Simulation summary

At the OFR2 level, ordered Si2.5Sn1.5C (space group Cm) (under 5 GPa pressure) shows a calculated band gap of 0.00 eV. According to rVV10, α-Bi2SeO5 (+5.4% shear, axes [001] and [100]) has a hole mass (harmonic mean over directions) of 1.808 m_e, an energy relative to the unstrained cell of 4.028 meV/atom and a shear stress of 1.440 GPa. According to DFT (r2SCAN), FeRuZn6 (space group Cmcm) (+0.75% shear strain between [010] and [001]) has a density of states within about 0.4 eV of the Fermi level of 0.275 states/eV per atom, a largest spin moment on one atom of 2.485 μB, an energy relative to the unstrained cell of 0.204 meV/atom and a shear stress of 0.652 GPa. At the hybrid DFT (HSE06) level, TiTaNiGa5 (space group P4/mmm) shows a net magnetic moment of 0.33 μB/atom.